Calculated properties

| compound | symmetry | experimental value | theory | remark | result |
|---|---|---|---|---|---|
| AgAlI4 | I-4, tetragonal | - | r2SCAN | - | net magnetization 0.00 Bohr magnetons per atom |
| Mg3TiO5 | C2/c, monoclinic | - | r2SCAN | - | density 3.63 g/cm³; decomposition energy ΔE_d (compound minus competing phases) 25 meV/atom; energy of cohesion 5.77 eV per atom |
| TlFeO2 | P42/mnm, tetragonal | - | r2SCAN+U | - | atomic volume 21.6 Å3/atom |
| Ca7B2 | Fmm2, orthorhombic | - | r2SCAN | - | enthalpy of formation -0.10 eV per atom |
| CsFe3Ti3F22 | P1, triclinic | - | r2SCAN+U | the magnetic order is undecided | maximum local magnetic moment 4.11 μ_B; magnetisation μ_0M 0.10 T; energy by which FM order is favored over the best competing order -52 meV per magnetic atom |
| MnS | P63/mmc, hexagonal | MnS (α, Fm-3m): ordered moment = 5 μB (for Mn, low temperature, neutron diffraction) | r2SCAN+rVV10 | - | maximum local magnetic moment 4.21 μ_B; magnetisation μ_0M 0.00 T; energy by which FM order is favored over the best competing order -236.1 meV per magnetic atom |
| Fe3O2F5 | P21/c, monoclinic | - | the RPA on the spins' coupling (on r2SCAN+U's orbitals) | - | energy of antiparallel relative to parallel spins in the random phase approximation -164 meV per magnetic atom |
| CaVHSiO4 | C2/c, monoclinic | - | r2SCAN+U | - | bulk modulus B 114 GPa |
| CrNb9O6 | P4mm, tetragonal | - | r2SCAN | - | enthalpy of formation -1.55 eV per atom |
| MnPt2AsF3 | Pc | - | r2SCAN+rVV10 | - | maximum local magnetic moment 4.24 μ_B; magnetisation μ_0M 0.00 T; magnitude of the spin polarisation P at the Fermi energy 0.00 %; energy by which FM order is favored over the best competing order -22 meV per magnetic atom |
| TlInSiF6 | Fm-3m, cubic | - | r2SCAN+rVV10 | - | atomic volume 16.1 Å3/atom |
| Mn4Ni2Cu2N | I4/mmm, tetragonal | - | r2SCAN | - | maximum local magnetic moment 3.30 μ_B; magnetisation μ_0M 0.06 T; magnitude of the spin polarisation P at the Fermi energy 3 %; energy by which FM order is favored over the best competing order -72 meV per magnetic atom |
| TlTe2 | R-3m | - | r2SCAN | - | net magnetization 0.00 Bohr magnetons per atom |
| Ba2SrGe2 | Pnma, orthorhombic | - | r2SCAN | - | theoretical electronic band gap 0.00 eV |
| CoFeC2N6H12S4 | P1, triclinic | - | HSE06 | - | theoretical electronic band gap 1.67 eV |
| Bi2O3 | Pnma, orthorhombic | Bi2O3 (monoclinic, P21/c): formation enthalpy = -574 kJ/mol (298 K) | r2SCAN | - | enthalpy of formation -1.24 eV per atom |
| Cu2ZrO3 | I4/mmm, tetragonal | - | r2SCAN | - | atomic volume 13.4 Å3/atom |
| LiMn2In | F-43m | - | r2SCAN | - | enthalpy of formation -0.14 eV per atom |
| Co4Ni4Pt | I4/mmm | - | r2SCAN | - | maximum local magnetic moment 2.01 μ_B; magnetisation μ_0M 1.23 T; magnitude of the spin polarisation P at the Fermi energy 70 %; energy by which FM order is favored over the best competing order 102 meV per magnetic atom |
| CuAl2PN4 | Pc, monoclinic | - | r2SCAN | - | rigidity modulus 116 GPa; Young's modulus (Y) 295 GPa |
| BeSc2SiO6 (11-1) | P21/c, monoclinic | - | r2SCAN | perhaps lowered by a distortion | specific surface energy 1.09 J/m^2 |
| GdScO3 | Cmcm, orthorhombic | - | r2SCAN | - | enthalpy of formation -3.75 eV per atom |
| FeHfNS2 | P3m1, trigonal | - | r2SCAN+rVV10 | - | density 6.41 g/cm³; decomposition energy ΔE_d (compound minus competing phases) 66 meV/atom; energy of cohesion 5.75 eV per atom; density of states at the Fermi level 0.14 per eV per atom |
| Rh4Zn3Si | R-3m, rhombohedral | - | r2SCAN | - | density 10.14 g/cm³; energy of cohesion 4.51 eV per atom; density of states at the Fermi level 0.275 per eV per atom |
| Ti2SiN4 | R-3, rhombohedral | - | r2SCAN | - | enthalpy of formation -1.40 eV per atom |
| Zr2RuO6 | Pbcn, orthorhombic | - | r2SCAN | - | net magnetization 0.00 Bohr magnetons per atom |
| CuHgO2 | P21/c | - | r2SCAN+U | - | maximum local magnetic moment 0.65 μ_B; magnetisation μ_0M 0.00 T; energy by which FM order is favored over the best competing order -15.3 meV per magnetic atom |
| Ta4Ge | P21/c, monoclinic | - | r2SCAN | - | net magnetization 0.00 Bohr magnetons per atom |
| MnIrAs | F-43m, cubic | - | r2SCAN | - | maximum local magnetic moment 3.47 μ_B; magnetisation μ_0M 0.72 T; magnitude of the spin polarisation P at the Fermi energy 55 %; energy by which FM order is favored over the best competing order 41.3 meV per magnetic atom |
| Ba3Ge4O6 | P-1, triclinic | - | r2SCAN | - | density 5.36 g/cm³; energy of cohesion 5.06 eV per atom |
| Sn2Sb | R-3m, rhombohedral | - | r2SCAN+rVV10 | - | enthalpy of formation 0.02 eV per atom |
| Mn3SiO8 | C2/c, monoclinic | - | r2SCAN+U | - | enthalpy of formation -2.09 eV per atom |